Simulation summary

Calculations on the reaction Me-amd* + HI* → HMe-amd* + I* on Ru(0001) (HMe-amd: N,N'-dimethylacetamidine, Me-amd: N,N'-dimethylacetamidinate) with optB88-vdW//rev-vdW-DF2 (remark: the same calculation in rev-vdW-DF2 missed its lab check) yield an activation barrier from reactants adsorbed at infinite separation of 0.25 eV.
Calculations on the conversion of adsorbed CH₂CH and adsorbed oxygen into adsorbed C₂H₂ and adsorbed OH on Mo(111) with RPBE//rev-vdW-DF2 yield an activation barrier from reactants adsorbed at infinite separation of 0.92 eV.
With RPBE//rev-vdW-DF2, we obtain for the reaction Ir(Cp)* + O* → Ir(cyclo[CCHCHCHCH])* + OH* on Ir(111) an activation barrier from reactants adsorbed at infinite separation of 2.14 eV.
Calculations on the reaction Al(CH3)3Cl* + Rh(PF3)2* → Rh(CH3)(PF3)2* + Al(CH3)2Cl* on Rh(111) with RPBE//rev-vdW-DF2 (remark: a pose with a barely broken bond is lower; a lower path, on which other bonds change too, may exist; only an estimate, as no saddle converged) yield an activation barrier from reactants adsorbed at infinite separation of 1.08 eV.